Simulation summary

When polar Pca2₁ Hf0.5Zr0.5O2 containing Mg on 3.12% of cation sites together with compensating O-site vacancies on 1.56% of O sites ((111) film, biaxial strain ε = -3%, one quasi-random cation arrangement in a Zr16Hf15MgO63 cell) is calculated with DFT-PBEsol (remark: not checked against measurements), the ε_r^S (static, mean) is 23.4, the out-of-plane static relative permittivity of the film, strain-clamped is 25.4, the mean electronic dielectric constant is 5.26, the long-axis (a) static dielectric constant, strain-clamped is 19.7, the clamped static relative permittivity along b is 24.1 and the static k value along the polar c axis at fixed strain is 26.5. We ran DFT-r2SCAN on t-phase Hf0.5Zr0.5O2 (P42/nmc) with 18.8% Lu (cation-site basis) and 4.69% compensating O vacancies (O-site basis) (stress-free, Hf13Zr13Lu6O61 SQS supercell, one configuration) (remark: the same calculation in r2SCAN+rVV10 missed its lab check; the tetragonal cell is distorted, and is tetragonal only on average; nearer to cubic than to tetragonal) and found that its ε_r^S (static, mean) is 31.0, its smallest principal static relative permittivity, strain-clamped is 28.0, its intermediate principal low-frequency dielectric constant at constant strain, ionic plus electronic is 29.2 and its largest principal low-frequency dielectric constant, clamped (fixed strain) is 35.7. When Ge-doped m-Hf0.5Zr0.5O2 (P21/c), 6.25 cat% Ge (ε_xx = ε_yy = +1% referred to the polar phase's (111) plane, this phase's own lowest-energy orientation, one SQS realization, Hf15Zr15Ge2O64) is calculated with r2SCAN+rVV10 (remark: not checked against measurements; the monoclinic phase is strongly distorted), the ε_r^S (static, mean) is 32.9, the low-frequency clamped dielectric constant normal to the film, long axis at about 55° and twofold axis at about 55° to the normal, normal within its acute angle is 24.3, the mean electronic dielectric constant is 4.70, the smallest principal static relative permittivity, strain-clamped is 17.5, the intermediate principal low-frequency dielectric constant at constant strain, ionic plus electronic is 27.4 and the largest principal low-frequency dielectric constant, clamped (fixed strain) is 53.9. When titanium-doped Hf0.5Zr0.5O2 in the polar Pca2_1 phase, Ti on 6.25% of cation sites ((111) film, biaxial strain ε = -2%, one quasi-random cation arrangement in a Hf15Zr15Ti2O64 cell) is calculated with r2SCAN+rVV10 (remark: not checked against measurements), the ε_r^S (static, mean) is 23.2, the out-of-plane static relative permittivity of the film, strain-clamped is 24.8, the mean electronic dielectric constant is 5.04, the long-axis (a) static dielectric constant, strain-clamped is 20.4, the clamped static relative permittivity along b is 24.8 and the static k value along the polar c axis at fixed strain is 24.5. We ran DFT-PBEsol on polar orthorhombic (Pca21) HfO2 with Ca on 3.12% of the cation sites and compensating vacancies on 1.56% of the O sites ((111) film at +1% biaxial strain, one quasi-random Hf31CaO63 cell) (remark: not checked against measurements) and found that its ε_r^S (static, mean) is 23.2, its out-of-plane static relative permittivity of the film, strain-clamped is 22.7, its mean electronic dielectric constant is 5.06, its long-axis (a) static dielectric constant, strain-clamped is 20.5, its clamped static relative permittivity along b is 25.1 and its static k value along the polar c axis at fixed strain is 23.8. When polar Pca2₁ HfO2 containing Nd on 6.25% of cation sites together with compensating O-site vacancies on 1.56% of O sites ((111) film, biaxial strain ε = +2%, one quasi-random cation arrangement in a Hf30Nd2O63 cell) is calculated with DFT (LDA) (remark: not checked against measurements), the ε_r^S (static, mean) is 24.7, the out-of-plane static relative permittivity of the film, strain-clamped is 23.3, the mean electronic dielectric constant is 5.11, the long-axis (a) static dielectric constant, strain-clamped is 20.9, the clamped static relative permittivity along b is 26.2 and the static k value along the polar c axis at fixed strain is 26.9. We ran DFT-PBEsol on polar orthorhombic (space group No. 29) ZrO2 co-substituted with Al (3.12% of cation sites) and Gd (3.12% of cation sites) plus compensating O-site vacancies (1.56% of O sites) (stress-free, Zr30AlGdO63 SQS supercell, one configuration) and found that its ε_r^S (static, mean) is 26.8, its long-axis (a) static dielectric constant, strain-clamped is 21.9, its clamped static relative permittivity along b is 28.8 and its static k value along the polar c axis at fixed strain is 29.7. When Sn-doped m-Hf0.5Zr0.5O2 (P21/c), 37.5 cat% Sn (stress-free, Sn12Hf10Zr10O64 SQS supercell, one configuration) is calculated with DFT-PBEsol (remark: the monoclinic phase is strongly distorted), the ε_r^S (static, mean) is 20.8, the smallest principal static relative permittivity, strain-clamped is 15.3, the intermediate principal low-frequency dielectric constant at constant strain, ionic plus electronic is 20.3 and the largest principal low-frequency dielectric constant, clamped (fixed strain) is 26.6. When monoclinic P21/c HfO2 with 6.25% cation-site Eu doping and 1.56% of O sites vacant for charge compensation (stress-free, Hf30Eu2O63 SQS supercell, one configuration) is calculated with r2SCAN+rVV10, the ε_r^S (static, mean) is 17.2, the smallest principal static relative permittivity, strain-clamped is 14.5, the intermediate principal low-frequency dielectric constant at constant strain, ionic plus electronic is 17.8 and the largest principal low-frequency dielectric constant, clamped (fixed strain) is 19.4. We ran DFT-r2SCAN on monoclinic P21/c HfO2 with 6.25% of the cation sites substituted by Mo and 3.12% left vacant for charge compensation (stress-free, Hf29Mo2O64 SQS supercell, one configuration) and found that its ε_r^S (static, mean) is 18.8, its smallest principal static relative permittivity, strain-clamped is 16.3, its intermediate principal low-frequency dielectric constant at constant strain, ionic plus electronic is 19.7 and its largest principal low-frequency dielectric constant, clamped (fixed strain) is 20.4. We ran r2SCAN+rVV10 with PBEsol's Born charges and ε∞ on anatase-phase TiO2 with 1 Ti replaced by Nd and 1 O replaced by F in a cell of 8 formula units (most stable configuration found, fully relaxed cell, monoclinic Cm, parent anatase axes with a ≤ b, monodomain, constant strain, T = 0 K) (remark: this method missed its lab check; a very soft mode makes the permittivity uncertain along one axis; functionals disagree over twofold along one direction; the cell is polar, so this may be a frozen ferroelectric's response; its symmetry isn't settled) and found that its avg. static dielectric constant κ is 84.4, its static dielectric tensor component ε_aa is 34.9, its static relative permittivity along the b axis is 193 and its static relative permittivity along the c axis is 25.3. We ran DFT-PBEsol on t-phase HfO2 (P42/nmc) with 12.5% Y (cation-site basis) and 3.12% compensating O vacancies (O-site basis) (ε_xx = ε_yy = 0% referred to the polar phase's (001) plane, this phase's own lowest-energy orientation, one SQS realization, Hf28Y4O62) (remark: the same calculation in r2SCAN+rVV10 missed its lab check; the tetragonal cell is distorted, and is tetragonal only on average) and found that its ε_r^S (static, mean) is 31.2, its clamped static out-of-plane κ for a fourfold axis lying in the film plane is 38.3, its smallest principal static relative permittivity, strain-clamped is 21.4, its intermediate principal low-frequency dielectric constant at constant strain, ionic plus electronic is 33.2 and its largest principal low-frequency dielectric constant, clamped (fixed strain) is 39.1. When polar orthorhombic (Pca21) Hf0.5Zr0.5O2 with Sc on 6.25% of the cation sites and F on 3.12% of the anion sites (stress-free, one quasi-random Hf15Zr15Sc2O62F2 cell) is calculated with DFT (LDA), the ε_r^S (static, mean) is 22.1, the long-axis (a) static dielectric constant, strain-clamped is 19.7, the clamped static relative permittivity along b is 23.8 and the static k value along the polar c axis at fixed strain is 22.9. We ran DFT-PBEsol on perovskite-type SrTiO3 in which hafnium replaces 1 of the titanium atoms in 4 formula units ((111) film at 0% biaxial strain, space group P1, pseudocubic axes a ≤ b ≤ c, single domain at 0 K and fixed strain) (remark: the same calculation in r2SCAN+rVV10 missed its lab check; for one orientation of the dopants; the cell is polar, so this may be a frozen ferroelectric's response; omits the quantum motion that keeps real SrTiO3 non-polar) and found that its avg. static dielectric constant κ is 87.1, its through-thickness static relative permittivity is 77.9, its static dielectric tensor component ε_aa is 102, its static relative permittivity along the b axis is 108 and its static relative permittivity along the c axis is 51.6. When perovskite-type BaTiO3 in which tin replaces 1 of the titanium atoms in 8 formula units (unstressed R3m cell, pseudocubic setting a ≤ b ≤ c, monodomain, constant strain, 0 K) is calculated with DFT-PBEsol (remark: the same calculation in r2SCAN+rVV10 missed its lab check; the cell is polar, so this may be a frozen ferroelectric's response), the avg. static dielectric constant κ is 44.0, the static dielectric tensor component ε_aa is 44.0, the static relative permittivity along the b axis is 44.0 and the static relative permittivity along the c axis is 44.0. We ran DFT-HSE06 on 6.25 cat.% Gd + 6.25 cat.% Sc co-doped tetragonal Hf0.5Zr0.5O2 (P42/nmc) with compensating O vacancies on 3.12% of O sites (stress-free, Hf14Zr14Gd2Sc2O62 SQS supercell, one configuration) (remark: the same calculation in r2SCAN+rVV10 missed its lab check; the tetragonal cell is distorted, and is tetragonal only on average) and found that its ε_r^S (static, mean) is 34.8, its smallest principal static relative permittivity, strain-clamped is 21.7, its intermediate principal low-frequency dielectric constant at constant strain, ionic plus electronic is 33.2 and its largest principal low-frequency dielectric constant, clamped (fixed strain) is 49.5. We ran DFT-PBEsol on polar orthorhombic (Pca21) HfO2 with uncompensated vacancies on 1.56% of the O sites ((111) film at 0% biaxial strain, Hf32O63 cell) (remark: not checked against measurements) and found that its ε_r^S (static, mean) is 22.3, its out-of-plane static relative permittivity of the film, strain-clamped is 22.5, its mean electronic dielectric constant is 5.33, its long-axis (a) static dielectric constant, strain-clamped is 20.0, its clamped static relative permittivity along b is 24.7 and its static k value along the polar c axis at fixed strain is 22.2. We ran DFT (LDA) on Zn-substituted anatase TiO2 with 1 Zn on the Ti sublattice and 1 vacancy on the O sublattice per 12 f.u. (most stable configuration found, fully relaxed cell, monoclinic Cm, parent anatase axes with a ≤ b, monodomain, constant strain, T = 0 K) (remark: the same calculation in r2SCAN+rVV10 missed its lab check) and found that its avg. static dielectric constant κ is 34.2, its static dielectric tensor component ε_aa is 38.2, its static relative permittivity along the b axis is 40.3 and its static relative permittivity along the c axis is 24.0. When anatase TiO2 with 4 Ge for Ti in 8 formula units (one quasi-random cell, stress-free, space group P2221, the ideal anatase cell's axes a ≤ b, single domain at 0 K and fixed strain) is calculated with DFT-PBEsol (remark: the same calculation in r2SCAN+rVV10 missed its lab check), the avg. static dielectric constant κ is 20.9, the static dielectric tensor component ε_aa is 24.0, the static relative permittivity along the b axis is 24.0 and the static relative permittivity along the c axis is 14.7. We ran DFT-PBEsol on polar orthorhombic (space group No. 29) Hf0.5Zr0.5O2 co-substituted with Al (12.5% of cation sites) and Ge (6.25% of cation sites) plus compensating O-site vacancies (3.12% of O sites) (stress-free, Hf13Zr13Al4Ge2O62 SQS supercell, one configuration) (remark: the polar phase is strongly distorted) and found that its ε_r^S (static, mean) is 24.0, its long-axis (a) static dielectric constant, strain-clamped is 20.4, its clamped static relative permittivity along b is 24.5 and its static k value along the polar c axis at fixed strain is 27.0. When monoclinic P21/c ZrO2 with 3.12% cation-site Ca doping and 1.56% of O sites vacant for charge compensation (stress-free, Zr31CaO63 SQS supercell, one configuration) is calculated with DFT-r2SCAN, the ε_r^S (static, mean) is 19.9, the smallest principal static relative permittivity, strain-clamped is 16.6, the intermediate principal low-frequency dielectric constant at constant strain, ionic plus electronic is 20.9 and the largest principal low-frequency dielectric constant, clamped (fixed strain) is 22.2. We ran r2SCAN+rVV10 with PBEsol's Born charges and ε∞ on SrTiO3 in its perovskite form ((110) film at -0.5% biaxial strain, space group Cm, pseudocubic axes a ≤ b, single domain at 0 K and fixed strain) (remark: this method missed its lab check; a very soft mode makes the permittivity uncertain normal to the film; functionals disagree on whether it's polar; the cell is polar, so this may be a frozen ferroelectric's response; its symmetry isn't settled; omits the quantum motion that keeps real SrTiO3 non-polar) and found that its avg. static dielectric constant κ is 1170, its through-thickness static relative permittivity is 840, its static dielectric tensor component ε_aa is 1400, its static relative permittivity along the b axis is 1270 and its static relative permittivity along the c axis is 830. When monoclinic ZrO2, space group P21/c (in-plane lattice fixed to the polar phase's (011) plane at +3% biaxial strain, most stable orientation of this phase) is calculated with r2SCAN+rVV10 (remark: not checked against measurements), the ε_r^S (static, mean) is 22.2, the static permittivity normal to the film (at fixed strain, with its long axis at about 45° to the film's normal, its twofold axis in the film's plane and the normal within its obtuse angle) is 22.8, the mean electronic dielectric constant is 5.09, the smallest principal static relative permittivity, strain-clamped is 19.1, the intermediate principal low-frequency dielectric constant at constant strain, ionic plus electronic is 23.7 and the largest principal low-frequency dielectric constant, clamped (fixed strain) is 23.8. We ran DFT-PBEsol on polar orthorhombic (Pca21) ZrO2 with Sc on 3.12% of the cation sites and Ta on 3.12% of the cation sites (stress-free, one quasi-random Zr30ScTaO64 cell) and found that its ε_r^S (static, mean) is 26.5, its long-axis (a) static dielectric constant, strain-clamped is 22.8, its clamped static relative permittivity along b is 29.1 and its static k value along the polar c axis at fixed strain is 27.6.